First-principles data

Calculations on an adatom of In on free-standing monolayer 2H-MoS2 with HSE06 (remark: depends on the cell's size; not checked against measurements) yield a binding energy of the free neutral atom to the sheet (positive if bound) of 1.08 eV.

Calculations on an O atom (neighbours Ga at 1.88 Å (which has 5 O), Ga at 1.91 Å (6 O), Ga at 1.94 Å (4 O); 2.69 Å from the defect) at an O vacancy (charge +1; the missing O was bonded to 3 Ga; nearest metals Ga at 1.7 Å, Ga at 1.7 Å, Ga at 2.5 Å, Ga at 3.1 Å and Ga at 3.1 Å) in amorphous form of Ga<sub>2</sub>O<sub>3</sub> with HSE06 on r²SCAN geometries (remark: a learned potential made the glass; this form is never the stable one in HSE06) yield a s-orbital spin population in the atom's PAW sphere of 0.013 electrons and an on-site p spin magnetisation within the PAW radius of 0.091 electrons.

Calculations on the reaction MoH2(Cp)* → MoH2* + (Cp)* on Mo(110) with optB88-vdW//rev-vdW-DF2 (remark: this method puts whole depositions too far uphill) yield an energy change of the surface reaction, each species adsorbed on its own of 0.09 eV.

Calculations on the gas-phase abstraction Ir(EtCp)(cod) + CH3 → Ir(cyclo[C(CHCH3)CHCHCHCH])(cod) + CH4 (cod: 1,5-cyclooctadiene) with ωB97X-D3(BJ) yield a ΔS‡ (298 K, 1 bar, doublet path, vs. separated reactants) of -141.5 J/(mol K) and a ZPE correction to the doublet barrier height measured from the isolated reactants of -3.0 kJ mol⁻¹.

With LAK on r²SCAN geometries, we obtain for an O atom (bonded to 3 In and 1 Ga; 3.29 Å from the defect) at interstitial H (charge -1; as a hydroxyl; nearest metals In at 2.6 Å, In at 2.8 Å, In at 2.8 Å, In at 2.9 Å and Ga at 3.0 Å) in a-InGaO (In:Ga = 3:1) (remark: such values missed their lab check; a learned potential made the glass; the structure isn't a minimum in HSE06; it may ionize in a larger cell; metals trap two of the electrons, and in HSE06 such forms are almost never as stable as charge +1; includes a lasting rearrangement of the glass) a ¹⁷O NMR quadrupolar coupling parameter C_Q of -2.39 MHz.

Calculations on Ru_2 adsorbed on O-for-N substituted TiN(111) (the next N layer fully replaced by O) (lowest-energy structure lying parallel to the surface) with r²SCAN+rVV10 (remark: its magnetic state differs between methods; an idealized termination) yield a d<sub>min</sub>(Ru-Ru) in the cluster of 2.21 Å, a d<sub>min</sub> to surface O of 2.07 Å, an overall charge state of the cluster from Bader charge analysis of 1.08 e, a net spin magnetisation of the cluster by Hirshfeld partitioning of 4.3 Bohr magnetons and a cluster–support adhesion energy, E<sub>adh</sub> (gas-phase cluster fixed in the adsorbed geometry as reference, positive for binding) of 2.65 eV.

Calculations on an O atom (neighbours In at 2.15 Å (which has 5 O), In at 2.18 Å (5 O), In at 2.21 Å (6 O), In at 2.22 Å (5 O); 2.6 Å from the defect) at an O vacancy (charge +1; the missing O was bonded to 3 In and 1 Zn; nearest metals In at 2.0 Å, Zn at 2.1 Å, In at 2.3 Å, In at 2.3 Å and In at 3.7 Å) in a-InGaZnO (In:Ga:Zn = 2:1:1) with LAK on r²SCAN geometries (remark: not checked against measurements; a learned potential made the glass; it may ionize in a larger cell; this form is never the stable one in HSE06) yield a ¹⁷O a<sub>iso</sub> of -79.0 MHz, an oxygen-17 principal hyperfine parameter A of smallest magnitude of -73.0 MHz, an intermediate-magnitude ¹⁷O A-tensor principal component of -73.0 MHz and a ¹⁷O hyperfine coupling A<sub>zz</sub> (largest-magnitude principal value) of -90.0 MHz.

Calculations on B on Be's site next to Li on Be's site in wurtzite BeO (P63mc) (charge 0, Cs symmetry, atom: the defect's B, with 4 O as neighbours) with r2SCAN yield a highest single-atom vibrational wavenumber with all other atoms frozen of 902 1/cm, an Einstein-oscillator wavenumber ν̃_E for one atom vibrating along its second-stiffest axis in an otherwise rigid lattice of 811 1/cm and a lowest vibrational wavenumber from the single-atom partial Hessian (all other atoms frozen) of 795 1/cm.